Calculated properties

Crystal, Symmetry, Case, Functional, Remark, Result
Ru2CuAg, "Pmmm, No. 47", -, PET-OMAD-S (machine-learned potential), -, volume 13.9 Å³ per atom
AuCrO2, "P6_3/mmc, No. 194", -, HSE06 hybrid DFT, not the ground state, density 9.711 g/cm³; mean distance to the nearest neighbour 2.013 Å; lattice constant a 3.026 Å; lattice constant c 12.12 Å; mean distance from the Cr site to its 6 nearest neighbours 1.996 Å
MgCd2ZnS2O2, Pm, -, MACE-MPA-0 (machine-learned potential), -, bulk modulus 78 GPa
Ag2RhCu, "P4mm, No. 99", -, DFT (PBEsol), -, bulk modulus 158 GPa
ordered In0.5Al0.5O, "Cm, No. 8", -, HISS, -, theoretical smallest direct gap 1.259 eV
Li2Be2PSb, P4mm, -, PET-OMAD-S (machine-learned potential), -, shear modulus (Hill average) 27.49 GPa; Young's modulus (Hill average) 70.27 GPa; elastic constant C11 123.2 GPa; elastic constant C12 25.93 GPa; elastic constant C13 22.75 GPa; elastic constant C33 91.12 GPa
MnFe2, "Cmcm, No. 63", "(100) plane strained biaxially by +2.4%, remaining dimensions unchanged", HSE06 hybrid DFT, -, theoretical band gap 0.00 eV
TiTa5Pt2, P-4m2, -, HSE06 hybrid DFT, doubtful: it includes the strain energy of another functional's geometry, energy of formation -0.58 eV per atom
CsK3Cl4, Cmmm, -, HSE06 hybrid DFT, -, volume 34.9 Å³ per atom
Ta5Cr, "P4/mmm, No. 123", -, MS-PBEl, -, density of states within about 0.2 eV of the Fermi level 1.232 states/eV per atom
BeH2 (beryllium hydride), "I-42d, No. 122", -, HSE06 hybrid DFT, -, theoretical band gap 5.85 eV
SnPbTi2O6, "I4mm, No. 107", -, LDA+U, doubtful: it includes the strain energy of another functional's geometry, energy of mixing from PbTiO3 and SnTiO3 in the P4mm structure 4.889 meV/atom
V3Nb3Pt2, "R32, No. 155", -, r2SCAN meta-GGA, -, density 10.97 g/cm³; mean distance to the nearest neighbour 2.558 Å; lattice constant a 7.049 Å; lattice constant c 8.670 Å; mean distance from the V site to its 14 nearest neighbours 2.893 Å
TaNb2Cr2Mo, "Cmmm, No. 65", biaxially strained by -2.4% in the (010) plane, DFT (PBEsol), -, "density of states within about 0.2 eV of the Fermi level 0.754 states/eV per atom; energy relative to the unstrained cell 20.11 meV/atom; mean in-plane stress, positive in tension -9.345 GPa"
Nb6RhAu, Pm-3, -, r2SCAN meta-GGA, -, density of states within about 0.2 eV of the Fermi level 0.940 states/eV per atom
TiFe2Cr, "P4/mmm, No. 123", -, rSCAN, doubtful, net moment 0.65 μB per atom